DFT results

Within HSE06 hybrid DFT, MgZr3Ti2 (P4/mmm, no. 123) is found to have a density of states within about 0.4 eV of the Fermi level of 0.773 states/eV per atom.
Within r2SCAN meta-GGA, Ru substituting for Co (next to 8 Co) in Fe3Co5 (R-3m) (1 in 20) is found to have a density of states within about 0.4 eV of the Fermi level of 0.642 states/eV per atom, a spin polarisation near the Fermi level of -54.79 %, a net spin moment of the cell of 72.37 μB and a largest spin moment on one atom of 3.073 μB.